{"compound": "4H-silicon carbide", "space_group": "P63mc", "system": "complex of chlorine replacing carbon and boron replacing carbon (ClC–BC), 4H polytype, charge +1, spin 1/2, on the hexagonal site of C and the quasi-cubic site of C, about Cs symmetry, nucleus: Cl with 4 Si at 2.24 to 2.49 Å, part of the defect, 2.49 Å from the atom with the most spin", "method": "r2SCAN on HSE06 geometries", "³⁵Cl quadrupole coupling constant [MHz]": 11.6, "Voronoi spin population of the atom [electrons]": 0.015}
{"compound": "α-aluminum oxide", "space_group": "R-3c", "system": "complex of fluorine replacing oxygen and chlorine replacing oxygen (FO–ClO), charge -1, spin 1/2, about C1 symmetry, nucleus: Cl with 4 Al at 2.20 to 2.43 Å and 1 F at 2.37 Å, part of the defect, 2.43 Å from the atom with the most spin", "method": "r2SCAN on HSE06 geometries", "remark": "this charge is never the stable one", "³⁵Cl quadrupole coupling constant [MHz]": 15.2, "Voronoi spin population of the atom [electrons]": 0.024}
{"compound": "monoclinic zirconium dioxide", "system": "complex of chlorine replacing oxygen and aluminum replacing zirconium (ClO–AlZr), charge -1, spin 1/2, on the O site with 3 Zr at a mean 2.09 Å, about C1 symmetry, nucleus: Cl with 1 Al at 2.33 Å and 2 Zr at 2.52 to 2.53 Å, part of the defect, 2.52 Å from the atom with the most spin", "method": "HSE06", "³⁵Cl quadrupole coupling constant [MHz]": -15.4, "EFG asymmetry (Vxx − Vyy)/Vzz": 0.78, "Voronoi spin population of the atom [electrons]": 0.010, "d-orbital spin population in the atom's PAW sphere [electrons]": 0.002}